Computed values

| Formula | Case | Theory | Remark | Segregation energy from the film's middle (negative if favorable) [eV per In] |
|---|---|---|---|---|
| a free-standing (0001) film of 7 cation layers cut from wurtzite (P63mc) ZnO | 2×2 cell, with 2 × (OH⁻ added on the positive face and H⁺ added on the negative face), doped with 1 In for Zn and 1 N for O per 36 Å² cell, dopants in the outermost cation layer at the polarization's positive face | PBEsol on r²SCAN+rVV10 geometries | the same calculation in r2SCAN+rVV10 missed its lab check | -0.966 |
| free-standing (001) slab of monoclinic (P21/c) Hf0.5Zr0.5O2 with 6 cation layers | Hf and Zr alternating by plane, 2×1 in-plane cell, bare surfaces, substitutional In on Hf (2) and O vacancies (1) per 53 Å² cell, dopants in the outermost cation layer at the face with the lower undoped vacuum level | one-shot HSE06 on r²SCAN+rVV10 orbitals and geometries | the same calculation in r2SCAN+rVV10 missed its lab check | -0.897 |
| isolated AlN(10-10) slab of 6 cation planes built from the P6_3mc wurtzite phase | 1 In (on Al) per 92 Å² 3×2 cell, clean faces, dopants in the first cation layer | one-shot HSE06 on r²SCAN+rVV10 orbitals and geometries | the same calculation in r2SCAN+rVV10 missed its lab check | -0.693 |